Simulation summary

| compound | space group | system | theory | remark | result |
|---|---|---|---|---|---|
| CdPb3Se4 | #166 | - | GGA-PBEsol | - | hole effective mass mh* harmonically averaged over directions 0.206 m_e |
| Al2GaInP4 | #115 | superlattice with 1/1 periodicity | GGA-PBE | - | hole effective mass mh* harmonically averaged over directions 0.266 m_e |
| MoWSe2S2 | #187 | superlattice with 2/2 periodicity | GFN1-xTB (tight binding) | - | hole effective mass mh* harmonically averaged over directions 1.049 m_e; VRH shear modulus G 29.85 GPa; polycrystalline Young's modulus (Hill) 75.62 GPa; single-crystal elastic constant C11 166.6 GPa; single-crystal elastic constant C12 31.93 GPa; single-crystal elastic constant C13 12.02 GPa |
| Al2AsPS4Se4 | P2 | 1 + 1 superlattice | LDA | - | hole effective mass mh* harmonically averaged over directions 0.844 m_e |
| Zr2SrBaO6 | #51 | superlattice with 2/2 periodicity | GGA-PBE | doubtful | hole effective mass mh* harmonically averaged over directions 1.302 m_e |
| WMoS3Se | #156 | superlattice with 1/1 periodicity | GFN1-xTB (tight binding) | doubtful: it relaxed to a cell whose proportions differ from the given one's by over 8% | hole effective mass mh* harmonically averaged over directions 0.776 m_e |
| Sn2ZrHfS4Se4 | #156 | superlattice with 1/1 periodicity | LDA | - | hole effective mass mh* harmonically averaged over directions 0.621 m_e |
| ZnCd3Te2Se2 | #6 | - | mBJ | - | hole effective mass mh* harmonically averaged over directions 0.388 m_e |
| Sn2MgI6 | #162 | - | PBEsol+D3(BJ) | - | hole effective mass mh* harmonically averaged over directions 0.401 m_e |
| Li2Rb2SeS | #11 | superlattice with 2/2 periodicity | GGA-PBEsol | - | hole effective mass mh* harmonically averaged over directions 0.990 m_e |
| zinc-blende aluminum phosphide | - | - | revPBE | - | hole effective mass mh* harmonically averaged over directions 0.348 m_e |
| strontium selenite | #11 | - | revPBE+D3(BJ) | - | hole effective mass mh* harmonically averaged over directions 1.940 m_e |
| Cs2PtC2 | P-3m1 | - | GGA-PBE | doubtful | hole effective mass mh* harmonically averaged over directions 0.382 m_e |
| Li4TeSeO6 | #1 | superlattice with 1/1 periodicity | WC | doubtful | hole effective mass mh* harmonically averaged over directions 2.500 m_e |
| Al3PSb2 | #44 | - | r²SCAN | doubtful | hole effective mass mh* harmonically averaged over directions 0.241 m_e |
| Cd3MgSe2S2 | #35 | superlattice with 1/1 periodicity | WC | - | hole effective mass mh* harmonically averaged over directions 0.314 m_e |
| NbTaLiNaO6 | #146 | superlattice with 2/2 periodicity | GGA-PBE | - | hole effective mass mh* harmonically averaged over directions 2.472 m_e |
| RbCsSe | #129 | superlattice with 1/1 periodicity | GGA-PBEsol | doubtful | hole effective mass mh* harmonically averaged over directions 2.109 m_e |
| Mg6SSe5 | #8 | - | GGA-PBEsol | - | hole effective mass mh* harmonically averaged over directions 0.616 m_e |
| SnHfPbBaO6 | #123 | superlattice with 2/2 periodicity | GGA-PBEsol | doubtful | hole effective mass mh* harmonically averaged over directions 1.651 m_e |
| Ag2InGaSe4 | P2221 | 2 + 2 superlattice | r²SCAN | - | hole effective mass mh* harmonically averaged over directions 0.211 m_e |
| Sb2SSeI2 | #31 | - | optB88-vdW | doubtful | hole effective mass mh* harmonically averaged over directions 1.072 m_e |
| Li2NaKCl2I2 | #160 | superlattice with 1/1 periodicity | PW91 | - | hole effective mass mh* harmonically averaged over directions 0.817 m_e |
| CdHgZn2S4 | P3m1 | 1 + 1 superlattice | revTPSS | - | hole effective mass mh* harmonically averaged over directions 0.385 m_e |